{"compound": "rhombohedral CuLi3S2", "space_group": "R3m, rhombohedral", "system": "share: 20", "method": "PBE0 with 20% exact exchange", "energy gap Eg from PBE0 with a mixing parameter of 20% [eV]": 3.36}